1. orthorhombic PtP₂O₆ in Pmna, Cl(O), site 8i at 0.11 0.26 0.83: r²SCAN with HSE06 band edges number of unpaired electrons in the +1 charge state 0.00, number of unpaired electrons in the 0 charge state 1, number of unpaired electrons in the -1 charge state 0.00
2. tetragonal ScBa₂O₃F in I4mm, V(O), site 4b at 0 0.5 0.14: r²SCAN with HSE06 band edges (remark: further charges may be stable) number of unpaired electrons in the +2 charge state 0.00, number of unpaired electrons in the +1 charge state 1, number of unpaired electrons in the 0 charge state 0.00
3. orthorhombic AlAu₂(210) in Pnma, Au4Al2-terminated, with AlAu2 beneath: r2SCAN specific surface energy 0.80 J/m2
4. α-gallium mononitride, (S(N) + V(Ga)) complex: HSE06 (remark: S_N–v_Ga can rearrange into a lower defect) association energy for Fermi level at the valence band maximum (positive if bound) 1.27 eV, association energy for Fermi level in the middle of the gap (positive if bound) 2.38 eV, association energy for Fermi level at the conduction band minimum (positive if bound) 2.94 eV, association energy for neutral defects (positive if bound) 4.06 eV
5. monoclinic Ga₂Ag₂Se₃S(201̄) in C2, Ag-terminated, with S beneath, from the bulk band edges: HSE06 E_vac − E_VBM 5.97 eV
6. tetragonal potassium metaperiodate in I4₁/a, F(O), in equilibrium with the phases into which the crystal would decompose: r²SCAN with HSE06 band edges defect formation energy of the +1 charge state for EF at the valence band edge -1.53 eV, defect formation energy of the 0 charge state for EF at the valence band edge 0.85 eV, defect formation energy of the -1 charge state for EF at the valence band edge 3.52 eV
7. MgZn2Te3 in Cc, Zn on Te's site, site 4a at 0.37 0.24 0.63: r²SCAN+rVV10 with HSE06 band edges number of unpaired electrons in the +2 charge state 0.00, number of unpaired electrons in the +1 charge state 1, number of unpaired electrons in the 0 charge state 0.00, number of unpaired electrons in the -1 charge state 1, number of unpaired electrons in the -2 charge state 0.00
8. TiSb2 in I4/mcm, (101) surface, ending in Sb over Ti: r2SCAN outward relaxation of surface Sb atoms relative to the slab center -0.02 Å
9. Ruddlesden-Popper Cu₂K₃F₇(101), terminated by half a layer of F, with CuF, F and K beneath: r2SCAN specific surface energy 0.50 J/m2
10. rhombohedral diantimony triselenide(0001) in R3̄m, Se-terminated, with Sb beneath: r²SCAN+rVV10 outward relaxation of surface Se atoms relative to the slab center -0.01 Å
11. tetragonal ditin(II) oxide sulfate in P4̄2₁c, C(O), site 8e at 0.17 0.19 0.65, in the growth that favours it most: r²SCAN with HSE06 band edges ΔHf (EF = E_VBM + Eg/2) 4.76 eV
12. Hf4ZrC4 in I4/m, (001) surface, ending in Hf4ZrC4 over Hf4ZrC4: r2SCAN direction-averaged surface stress (tensile positive) 3.4 N/m
13. tetragonal Cu₂La₂O₂TeS in P4mm, F(S), in the growth that favours it most: r²SCAN with HSE06 band edges ΔHf (EF = E_VBM + Eg/2) 2.04 eV
14. 3C-gallium monophosphide, (N(P) + N(P)) complex: HSE06 ε(0/−) − Ev 2.12 eV, Ec − ε(0/−) 0.12 eV
15. triclinic Rb₂Cu(H₂P₂O₇)₂·2H₂O in P1̄, V(O) (q = 0), site 2i at 0.06 0.21 0.74, O-rich: r2SCAN E_form 3.27 eV
16. triclinic CoBaP₂O₇ in P1̄, V(O) (q = 0), site 2i at 0.27 0.63 0.09, O-rich: r²SCAN+U change in total magnetization 0.0 Bohr magnetons
17. RbMg4Mn6O15 in Im-3m, (100) surface, ending in 4 O over Mg4Mn2 and, on the other side, ending in RbMn4O7 over 4 O: r2SCAN mean specific surface energy 1.00 J/m2, average of the principal surface stresses (mean of both faces, tension positive) 2.5 N/m
18. trigonal trimagnesium diantimonide in P3̄m1, Hᵢ, in the growth that favours it most: r²SCAN+rVV10 with HSE06 band edges ΔHf (EF = E_VBM + Eg/2) 1.62 eV
19. tetragonal Ti₇ZrBa₈O₂₄ in I4mm, vacancy-mediated oxygen self-diffusion, ion charge: -2, path: the easiest: r²SCAN on a learned potential's paths migration barrier Em 0.80 eV
20. orthorhombic Cd₂HgSeS₂(310) in Cmc2₁, Cd2HgSeS2-terminated, with Cd2HgSeS2 beneath: r²SCAN+rVV10 specific surface energy 0.43 J/m2
21. K2SrIn7 in Cmcm, (100) surface, ending in K2SrIn7 over K2SrIn7: r2SCAN specific surface energy 0.54 J/m2
22. Sr2MnMoO6 in P21/c, (001) surface, ending in O over 2 Sr, from the bulk band edges: HSE06 E_vac − E_VBM 3.66 eV
23. cubic Hf₂C in Fd3̄m, isolated Cr impurity: r2SCAN (remark: it replaces Hf; with a chemical potential of 0.0 eV for the replaced atom) enthalpy of dissolution of the solute from its elemental form 2.00 eV
24. tetragonal PdAg₂F₄(101) in I4/mmm, AgF₂-terminated, with Pd beneath, from the bulk band edges: r2SCAN conduction band minimum below the vacuum level 4.51 eV